cubic Si in Fd-3m, under (111)[-1-12] shear, all other stress components relaxed by RPBE → τ_true(γ = 1.4%) 0.78 GPa, τ_true(γ = 3.5%) 1.99 GPa, τ_true(γ = 7%) 4.11 GPa, τ_true(γ = 10.5%) 6.31 GPa, τ_true(γ = 14%) 8.45 GPa, τ_true(γ = 17.5%) 10.3 GPa
AlN in P63mc, ordered alloy with Ca on 1 of 8 Al sites, wurtzite structure, neutral Al7CaN8 cell of symmetry Cm, in shear on (10-10) along [-12-10], other stresses relaxed by DFT (r2SCAN) (remark: the cell distorts with no load, and only one orientation of that was followed) → τ_true(γ = 1.4%) 1.33 GPa, τ_true(γ = 3.5%) 3.28 GPa, τ_true(γ = 7%) 6.24 GPa, τ_true(γ = 10.5%) 8.66 GPa, τ_true(γ = 14%) 10.4 GPa, τ_true(γ = 17.5%) 11.6 GPa
cubic Ta in Im-3m, under (123)[11-1] shear, all other stress components relaxed by RPBE (remark: the structure may change to another form before the highest stress) → τ_true(γ = 11.4%) 4.46 GPa, τ_true(γ = 12.2%) 4.57 GPa, τ_true(γ = 14%) 5.17 GPa, τ_true(γ = 17.5%) 6.93 GPa, τ_true(γ = 21%) 8.53 GPa, τ_true(γ = 23.4%) 9.03 GPa
AsGa in F-43m, periodically ordered alloy containing 1 P_As per 4 As lattice sites, cell formula Ga4As3P, SG P-43m, charge 0, shear plane (111), shear direction [11-2], other σij = 0 by RPBE → τ_true(γ = 21%) 4.94 GPa, τ_true(γ = 24.5%) 5.29 GPa, τ_true(γ = 28%) 5.52 GPa, τ_true(γ = 31.5%) 5.62 GPa, τ_true(γ = 35%) 5.56 GPa, τ_true(γ = 38.5%) 5.44 GPa